Calculated properties

Mg on Zn's site next to Zn on Ga's site in InGaZnO4 [P2/m] (Ga and Zn ordered in rows, charge 0, spin 1/2, about C1 symmetry, nucleus: O with 1 Mg at 2.00 Å and 3 In at 2.17 to 2.18 Å, 2.85 Å from the atom with the most spin) was studied in HSE06, where its isotropic ¹⁷O hyperfine coupling a equals -2.85 MHz, its axial ¹⁷O hyperfine coupling b (A∥ = a + 2b) equals -5.12 MHz, its quadrupole coupling eQVzz/h of ¹⁷O equals 1.83 MHz, its field-gradient asymmetry η equals 0.41, its net spin on the atom (in its Voronoi cell) equals 0.027 electrons and its net s spin on the atom (in its PAW sphere) equals 0.001 electrons.